Calculated properties

[r2SCAN+rVV10] α-cristobalite SiO2 (101) with silanol number αOH = 4.9 nm⁻² (single silanols), C atom (in a molecule with no bond to the surface; bonded to 3 H and C) of intact adsorbed BuOH, adsorption density 0.61 nm⁻²: C–H bond length = 1.09 Å, length of the C–C bond = 1.52 Å, height relative to the topmost heavy atom of the surface before adsorption = 2.4 Å